Computed values

- Mg1 Pt3 Si4 Y2 in P-4m2, #115: DFT-r2SCAN interband ε2 (0.5 eV) 68, interband ε2 (0.75 eV) 31, interband ε2 (1 eV) 19, interband ε2 (1.25 eV) 15, interband ε2 (1.5 eV) 12, interband ε2 (2 eV) 13
- PaS2Cl in Cmcm: DFT-HSE06 calculated least direct gap 1.36 eV, calculated band gap with spin-orbit coupling 1.05 eV, calculated least direct gap with spin-orbit coupling 1.23 eV
- K2Hg2IrO6 in C2/m: r²SCAN shifted to the HSE06 gap calculated onset above band gap 0.02 eV, onset of direct absorption at 10 per μm 2.14 eV, direct absorption at 589 nm 0.00 per μm, efficiency of an ideal solar cell 0.5 μm thick by direct absorption 17.3 %
- Au2 Ca1 In5 in Immm, #71: DFT-r2SCAN width of hyperbolic range 0.00 eV, mean interband ε2 from 800 to 2500 nm 56
- MgAl2(PO4)2(OH)2·8H2O in P-1: DFT-r2SCAN field gradient Vzz (Mg) -0.43 ×10²¹ V/m², field gradient's asymmetry (Mg) 0.83, quadrupole coupling size (Mg) 2.05 MHz, highest NQR line (Mg) 0.557 MHz, field gradient Vzz (P) -1.01 ×10²¹ V/m², field gradient's asymmetry (P) 0.62
- Cs1 Mg1 Pb1 Rb1 in Ama2, #40: DFT-r2SCAN calculated band gap 0.24 eV
- Au1 Sc2 Si3 in Fmmm, #69: DFT-r2SCAN formation energy -0.65 eV/atom
- alpha-NaHg: DFT-r2SCAN bulk modulus 21 GPa
- Cl6 F2 Mn1 in C2/m, #12: r²SCAN+rVV10 spin polarisation of current 7 %
- Al1 Cu3 Ge4 Y2 in P-4m2, #115: DFT-r2SCAN absorption of a small sphere in water (400 to 700 nm) 12 μm²/μm³, absorption of a small sphere in water (700 to 1350 nm) 4.8 μm²/μm³
- MgPTe3 in C2/m: r²SCAN+rVV10 bulk modulus 23 GPa
- Nd1 Pd1 Sn1 in Pnma, #62: DFT-r2SCAN field gradient Vzz (Pd) 4.42 ×10²¹ V/m², field gradient's asymmetry (Pd) 0.52, quadrupole coupling size (Pd) 70.6 MHz, highest NQR line (Pd) 20.2 MHz, field gradient Vzz (Sn) 9.95 ×10²¹ V/m², field gradient's asymmetry (Sn) 0.06
- C14H16MnN2O6 in P21/c, #14: r²SCAN+rVV10 elastic constant (C46) -1.1 GPa
- Pd1 Sb1 Se3 in P21/m, #11: r²SCAN+rVV10 plasma frequency 2.78 eV, rms Fermi velocity 3.13 ×10⁵ m/s, resistivity times mean free path 21.5 ×10⁻¹⁶ Ω m², lowest plasma frequency 2.42 eV, highest plasma frequency 3.14 eV, resistivity times mean free path along best axis 16.8 ×10⁻¹⁶ Ω m²
- Cu1 Ni1 Sn2 Y1 in I-4m2, #119: DFT-r2SCAN reflectance (450 nm) 46 %, reflectance (550 nm) 46 %, reflectance (633 nm) 43 %, reflectance (650 nm) 44 %
- Hg2 S1 Se1 in P3m1, #156: r²SCAN+rVV10 field gradient Vzz (Se) 3.32 ×10²¹ V/m², field gradient's asymmetry (Se) 0.00, field gradient Vzz (S) -0.90 ×10²¹ V/m², field gradient's asymmetry (S) 0.00, quadrupole coupling size (S) 1.51 MHz, highest NQR line (S) 0.753 MHz
- Zr6Co23 in Fm-3m: DFT-r2SCAN states at the Fermi level per eV per atom of its element (Zr 4d) 0.62, states at the Fermi level per eV per atom of its element (Co 3d) 0.58
- In5 Ir1 Sr1 in P4/mmm, #123: DFT-r2SCAN interband ε2 (3 eV) 10, interband ε2 (5 eV) 6.1
- In4 Rh2 Ru1 in I4/mmm, #139: DFT-r2SCAN nearest neighbours (Rh–In) 2.76 Å, nearest neighbours (Ru–In) 2.76 Å
- Ba1 Fe2 Nb2 O9 in Fmm2, #42: r²SCAN+U field gradient Vzz (Ba) 1.92 ×10²¹ V/m², field gradient's asymmetry (Ba) 0.16, quadrupole coupling size (Ba) 11.0 MHz, highest NQR line (Ba) 5.51 MHz, field gradient Vzz (Fe) -5.24 ×10²¹ V/m², field gradient's asymmetry (Fe) 0.03
- rhenium(V) fluoride (ReF5) in C2/c, #15: r²SCAN+rVV10 nearest neighbours (Re–F) 1.85 Å
- Ag1 P1 S2 in R-3, #148: DFT-r2SCAN distance to the next valence band 0.00 eV
- Sr2NpMoO6 in P21/c: r²SCAN+U magnetic moment 0.50 μB/atom
- CaCo2SiAs in I4mm: DFT-r2SCAN quadrupole coupling size (Co) 26.3 MHz, highest NQR line (Co) 5.10 MHz, field gradient Vzz (Si) 4.61 ×10²¹ V/m², field gradient's asymmetry (Si) 0.11, field gradient Vzz (As) 8.41 ×10²¹ V/m², field gradient's asymmetry (As) 0.01